{"compound": "Al₂B₂N₃Sb", "space_group": "P3m1", "method": "PBE+D3(BJ)", "formation enthalpy [eV per atom]": -0.53}